Calculated properties

According to PBEsol, the (11-20) surface of Al2B2P3Sb (R3m) (3.7 Å film) has an EA of 4.36 eV.